Within LAK on r2SCAN geometries, an In atom (bonded to 6 O; 3.19 Å from the defect) at interstitial H (charge -1; as a hydroxyl; nearest metals Ga at 2.4 Å, In at 2.5 Å, In at 2.8 Å, In at 3.2 Å and Zn at 3.3 Å) in a-InGaZnO4 cooled at a rate of 3 × 10¹² K/s (remark: such values missed their lab check, which had only other elements; a learned potential made the glass; it may ionize in a larger cell; metals trap two of the electrons, and in HSE06 such forms are almost never as stable as charge +1; includes a lasting rearrangement of the glass; the sign means little, as η is near 1) is found to have a ¹¹⁵In quadrupolar coupling constant C_Q of -123 MHz.